Simulation summary

compound	space group	case	functional	remark	result
SnGeSi6	R3m	-	PBEsol	without LO-TO splitting	top optical phonon 474 cm-1
KGaGeS4	I-4	-	LDA	-	volume 24.0 Å³/atom
In3GaAl2N6	P3m1	under biaxial strain of +1.2% in the (0001) plane	PBEsol	-	energy relative to the unstrained cell 3.518 meV/atom; mean in-plane stress, positive in tension 3.532 GPa
BaMg5P4	P-3m1	+1.5% uniaxial strain along [1-100]	r²SCAN	-	static permittivity 19.4
SrY2O4	Fd-3m	-	PBEsol	-	bulk modulus 117 GPa
Ni2CuIn	Pmmm	-	HSE06	-	calculated band gap 0.00 eV
CsCu2BiCl6	R-3	-2% uniaxial strain along [0001]	LDA	-	calculated band gap 1.95 eV
Hg2SiGePAs3	P1	-	PET-OMat-S (machine-learned potential)	-	lowest optical phonon at the zone centre (negative if imaginary) 27.69 cm⁻¹